DFT results

The (100) surface of VPd2NiGe2 [P21/m] (18.6 Å film) was studied in DFT-r2SCAN, where its calculated band-gap energy equals 0.00 eV. RbUAuSe3 [Cmcm] was studied in DFT-HSE06 (remark: doubtful), where its calculated band-gap energy equals 1.81 eV. The (110) face of AlTi2W [P4/mmm, #123] (4.6 Å thick layer) was studied in DFT-HSE06, where its calculated band-gap energy equals 0.00 eV. Within DFT-PBEsol, the (100) surface of Ca2CdAsBi [Cmc21] (4.5 Å film) is found to have a calculated band-gap energy of 0.20 eV. The (010) face of AlBInP3 [Imm2, #44] (9.2 Å thick layer) was studied in DFT-r2SCAN, where its calculated band-gap energy equals 0.00 eV. HfN2Zn [Fdd2, #43] was studied in DFT-HSE06, where its calculated band-gap energy equals 3.30 eV. As2OS2 [C2, #5] was studied in PBEsol+D3(BJ), where its calculated band-gap energy equals 1.29 eV. Within DFT-HSE06, the (010) face of S5Sc4Se [C2/m, #12] (7.4 Å thick layer) is found to have a calculated band-gap energy of 2.46 eV. Within SCAN0, BaCaTe4 [P4/nbm, #125] is found to have a calculated band-gap energy of 1.74 eV. Within DFT-HSE06, the (010) surface of PbGe2F6 [C2/m] (13.9 Å film) is found to have a calculated band-gap energy of 4.56 eV. FIRb [Fmmm, #69] was studied in HSEsol, where its calculated band-gap energy equals 2.48 eV. Pt2S3Se [Pm] was studied in HSE06+D3(BJ), where its calculated band-gap energy equals 0.84 eV. Within DFT-r2SCAN, Co2Fe3Mn6Ni [Cm, #8] is found to have a calculated band-gap energy of 0.00 eV. Within DFT-PBEsol, Cd3Hg2O6Zn [Cm, #8] is found to have a calculated band-gap energy of 0.00 eV. The (11-20) surface of Pt7Ni2 [P-31m] (4.7 Å film) was studied in DFT-HSE06, where its calculated band-gap energy equals 0.00 eV. Within DD-RSH-CAM, HfO6Pd2 [P-31m, #162] is found to have a calculated band-gap energy of 3.30 eV. The (111) surface of Cs2PoAt6 [Fm-3m] (20.7 Å film) was studied in HISS, where its calculated band-gap energy equals 1.99 eV. Cs3KSc4Te8 [Imm2, #44] was studied in DFT-HSE06, where its calculated band-gap energy equals 1.64 eV. Within optB88-vdW, SiTaTe [P4/nmm, #129] is found to have a calculated band-gap energy of 0.00 eV. The (100) surface of Ba4CaF10 [I4/m] (9.5 Å film) was studied in DFT-HSE06, where its calculated band-gap energy equals 5.53 eV. Within HSE03, AsSbTe3 [C2/m, #12] is found to have a calculated band-gap energy of 0.35 eV. Within DFT-PBEsol, Sc2Zn2Sn [P4/mbm] is found to have a calculated band-gap energy of 0.00 eV. Y4Ag4SeS3Te4 [Pm] was studied in B3LYP, where its calculated band-gap energy equals 2.68 eV. Within DFT-HSE06, the (100) face of Ba4Ca5Sr4 [I4/m, #87] (14.8 Å thick layer) is found to have a calculated band-gap energy of 0.00 eV.